Task: estimate the PET-OMAD-S (machine-learned potential) result for Cu2ZrTeS2 [#12].
Answer: atomic volume 20 Å³/atom

Task: estimate the vdW-DF-C09 result for the (100) surface plane of Mg6AuZn [#139] (9.1 Å film) (remark: doubtful).
Answer: work function φ 3.4 eV

Task: estimate the r²SCAN+rVV10 result for a neutral In monovacancy (V_In) (next to 6 Pt) in La2Pt3NiIn2 [#156] (32-atom cell).
Answer: DOS near E_F (about ±0.4 eV) 0.491 states/eV per atom

Q: What does WC give for Cu3CoSe4 [#215]?
A: The calculated electronic band gap is 0.0 eV.

Task: estimate the GAM result for Hf2ZrNi4Ge2Si2 [#44].
Answer: DOS near E_F (about ±0.4 eV) 0.426 states/eV per atom and energy of mixing ΔE_mix (reference states: Zr3Ni4Ge2Si2 and Hf3Ni4Ge2Si2, both in space group Immm) 6.901 meV atom⁻¹

Q: What does DFT (r2SCAN) give for Ag substituting for Au (10-fold site) in MgAu5As [P4/mmm] (1 in 20)?
A: The cell length a is 4.130 Å, the c-axis lattice parameter is 7.622 Å, the mean distance between the dopant and its 10 nearest neighbours is 2.907 Å and the ΔV/V (per-atom volumes) is -0.052 %.

Task: estimate the rVV10 result for a neutral Ga monovacancy (V_Ga) (site 1 of 2) in In3GaTe2Se2 [#156] (48-atom cell) (remark: doubtful: the moment doesn't fit the electron count, so bands are partly filled on this k-mesh).
Answer: total spin moment per cell 0.519 μ_B and maximum site-projected spin moment 0.044 μ_B

Q: What does DFT-LDA give for the (100) surface of AgSn4Sb5 [I4/mmm] (8.5 Å film) (remark: doubtful: it includes the strain energy of another functional's geometry)?
A: The γ_surf is 0.5 J/m^2.

Q: What does DFT (r2SCAN) give for the (100) surface plane of ScRhSi3 [#65] (3.9 Å film)?
A: The DOS near E_F (about ±0.2 eV) is 0.569 states/eV per atom.

Task: estimate the DFT (r2SCAN) result for Pt2NiZn [#139].
Answer: net spin moment 0.3 μB per atom

Task: estimate the hybrid DFT (HSE06) result for NaGe6 [#63].
Answer: atomic volume 22 Å³/atom

Task: estimate the hybrid DFT (HSE06) result for S substituting for Se (site 2 of 2) in La4SbSe3 [Pmmm] (1 in 12).
Answer: DOS near E_F (about ±0.4 eV) 0.453 states/eV per atom

Task: estimate the N12 result for Hf4AuGeN2 [P-6m2].
Answer: DOS near E_F (about ±0.2 eV) 0.368 states/eV per atom

Task: estimate the r²SCAN+rVV10 result for the (10-11) surface plane of Fe4Co3 [#166] (10.1 Å film).
Answer: net spin moment 2.5 μB per atom

Q: What does DFT (r2SCAN) give for Hf2NbMn3 [P4/mmm]?
A: The atomic volume is 16 Å³/atom.

Q: What does DFT (r2SCAN) give for Ti5GaSb2 [#140]?
A: The atomic volume is 18 Å³/atom.